First-principles data

Task: estimate the PBE+D3 result for a neutral missing carbon atom (site 4 of 8) in SiC4 (space group No. 160) (40-atom cell, Si-rich) (remark: doubtful: it includes the strain energy of another functional's geometry).
Answer: defect formation energy 5.20 eV

Task: estimate the DFT (PBEsol) result for a neutral missing boron atom in InBP2 (space group No. 160) (28-atom cell, from the pure elements).
Answer: defect formation energy -1.31 eV

Q: What does SevenNet-0 (machine-learned potential) give for a neutral hafnium antisite on the zirconium site in HfZrO4 (space group No. 59) (48-atom cell, from the pure elements)?
A: The defect formation energy is -0.62 eV.

Task: estimate the PBE+D3(BJ) result for a neutral missing hafnium atom (next to 6 Se) in HfSSe (space group No. 187) (24-atom cell, from the pure elements).
Answer: defect formation energy 5.15 eV

Q: What does PET-OMAD-S (machine-learned potential) give for a neutral Ti vacancy in Hf3TiN4 (space group Pm-3m) (32-atom cell, from the pure elements)?
A: The defect formation energy is 2.14 eV.

Task: estimate the SevenNet-l3i5 (machine-learned potential) result for neutral fluorine in an interstitial position in GeSiO4 (space group No. 20) (24-atom cell, from the pure elements).
Answer: defect formation energy 0.03 eV

Task: estimate the PET-OMAD-S (machine-learned potential) result for neutral hydrogen in an interstitial position in Ba2LaCu2TaO8 (space group No. 123) (28-atom cell, from the pure elements).
Answer: defect formation energy 2.89 eV

Q: What does PET-MAD-S 1.6 (machine-learned potential) give for a neutral missing selenium atom (site 2 of 3) in NbWSSe3 (space group No. 156) (24-atom cell, from the pure elements) (remark: doubtful: it includes the strain energy of another functional's geometry)?
A: The defect formation energy is 3.57 eV.

Q: What does r²SCAN+rVV10 give for a neutral Re interstitial in ReSTe (space group I-4m2) (24-atom cell, from the pure elements) (remark: doubtful: it includes the strain energy of another functional's geometry)?
A: The defect formation energy is 4.74 eV.

Task: estimate the PET-OMat-S+D3(BJ) (machine-learned potential) result for a neutral aluminum interstitial in GaAl5Sb6 (space group No. 156) (48-atom cell, from the pure elements).
Answer: defect formation energy 1.23 eV

Q: What does MACE-MPA-0 (machine-learned potential) give for neutral hydrogen in an interstitial position in ScIn2GaN4 (space group No. 156) (32-atom cell, from the pure elements)?
A: The defect formation energy is 0.64 eV.

Q: What does LAK give for a neutral tin antisite on the silicon site (site 1 of 5) in Sn2Ge5Si5 (space group No. 1) (36-atom cell, from the pure elements) (remark: doubtful: it includes the strain energy of another functional's geometry)?
A: The defect formation energy is 0.23 eV.